First-principles data

formula  space group  functional  bulk-to-shear modulus ratio  speed of longitudinal sound waves [km s⁻¹]  transverse sound velocity [km s⁻¹]  average sound velocity [km s⁻¹]  Debye temperature θ_D [K]  minimum lattice thermal conductivity κ_min [W m-1 K-1]
La2HfO5  Pnma  r2SCAN  2.25  5.37  2.84  3.17  372  0.95
Cr2F6In  C2  r2SCAN+U  2.83  3.61  1.77  1.99  232  0.61